Calculated properties

Within rev-vdW-DF2, NH2* on Rh(100) (periodic surface cell of 1.16 square nanometres) is found to have a work function of the adsorbate-covered surface at 11.2 per nm² of 2.54 eV, an adsorbate Bader charge, averaged over the adlayer, at 11.2 adsorbates/nm² of -0.32 e, a work function of the adsorbate-covered surface at 12.0 per nm² of 3.02 eV, an adsorbate Bader charge, averaged over the adlayer, at 12.0 adsorbates/nm² of -0.30 e, a work function of the adsorbate-covered surface at 13.8 per nm² of 3.53 eV and an adsorbate Bader charge, averaged over the adlayer, at 13.8 adsorbates/nm² of -0.28 e.
an adlayer of MeCp on Si-terminated HfSi(210) (axes b < c < a) (2.14 nm² cell) was studied in rev-vdW-DF2 (remark: the surface itself rearranges), where its work function of the adsorbate-covered surface at 3.7 per nm² equals 3.62 eV and its adsorbate Bader charge, averaged over the adlayer, at 3.7 adsorbates/nm² equals -0.58 e.
Within PBEsol on rescaled r²SCAN geometries, a free-standing (111) slab, 0.65 nm thick, of cubic HfN (Fm-3m, cubic) (5 atomic planes thick, hafnium outermost on each side) (remark: this method missed its lab check on elements' work functions) is found to have a work function of 4.52 eV.
Within r²SCAN+rVV10, initially clean NbN(100) with 7.7 nm⁻² N exchanged for O (in-plane supercell area: 0.78 nm2) (remark: a rebuilt layer, which a real surface needn't reach) is found to have a work function of 3.54 eV and a Δφ vs. the unmodified surface of 0.36 eV.
Within PBEsol on rescaled r²SCAN geometries, a free-standing 1.09 nm thick (110) film of TaN (Fm-3m) (7 atomic layers) (remark: this method missed its lab check on elements' work functions) is found to have a work function of 4.17 eV.
A free-standing 1.2 nm thick (10-10) film of Al3Ir (P63/mmc) (10 atomic layers, both faces Al-terminated) was studied in PBEsol on rescaled r²SCAN geometries (remark: this method missed its lab check on elements' work functions; partly reconstructed from the ideal cut), where its work function equals 4.18 eV.
the clean ZrN(100) surface after uptake of 1.2 Br atoms/nm² (in-plane supercell area: 0.84 nm2) was studied in RPBE//r²SCAN+rVV10, where its work function equals 3.50 eV and its Δφ vs. the unmodified surface equals 1.38 eV.
Within DFT (r2SCAN), a free-standing 2.94 nm thick (110) film of MoSi2 (I4/mmm) (13 atomic layers, with 5.6 O atoms/nm² adsorbed in an ordered layer on the top face) (remark: this method missed its lab check on elements' work functions) is found to have a WF (avg. of top and bottom faces) of 4.34 eV.
A free-standing (100) slab, 0.64 nm thick, of tetragonal W2N (I41/amd, tetragonal) (number of atomic layers N = 3) was studied in PBEsol on rescaled r²SCAN geometries (remark: this method missed its lab check on elements' work functions), where its work function equals 4.17 eV.
initially bare Mo(100), after adsorbing 15.2 Br per nm² (0.79 nm² cell) was studied in RPBE//r²SCAN+rVV10 (remark: a rebuilt layer, which a real surface needn't reach; its electronic state is in doubt; r2SCAN+rVV10 missed its lab check on level shifts; r2SCAN+rVV10's magnetism here may be an artefact), where its work function equals 5.52 eV and its Δφ vs. the unmodified surface equals 1.61 eV.
Within rev-vdW-DF2, an adlayer of CuCp on Al/Cu-terminated θ-CuAl2(101) (periodic surface cell of 1.88 square nanometres) is found to have a work function of the adsorbate-covered surface at 3.2 per nm² of 4.23 eV, an adsorbate Bader charge, averaged over the adlayer, at 3.2 adsorbates/nm² of -1.12 e, a work function of the adsorbate-covered surface at 4.3 per nm² of 4.45 eV, an adsorbate Bader charge, averaged over the adlayer, at 4.3 adsorbates/nm² of -0.86 e, a work function of the adsorbate-covered surface at 5.3 per nm² of 4.81 eV and an adsorbate Bader charge, averaged over the adlayer, at 5.3 adsorbates/nm² of -0.59 e.
A freestanding 1.58-nm-diameter nanowire oriented along the [110] direction of cubic TiN (Fm-3m, cubic) (62 atoms/cell, cell formula Ti31N31) was studied in DFT (r2SCAN) (remark: this method missed its lab check on elements' work functions; magnetic here, unlike the bulk, perhaps spuriously), where its work function equals 4.08 eV.